DFT results

Hf₂O₅Ti (space group Pca2₁) / r2SCAN+U / largest atomic magnetic moment 0.65 μ_B / spontaneous magnetization 0.00 T / energy of the lowest non-ferromagnetic order relative to the ferromagnetic state -21.1 meV per magnetic atom
Co₂NNb₄ (space group Fd3̄m) / r2SCAN / largest atomic magnetic moment 1.41 μ_B / spontaneous magnetization 0.36 T / magnitude of the spin polarization at the Fermi level 74 % / energy of the lowest non-ferromagnetic order relative to the ferromagnetic state 42 meV per magnetic atom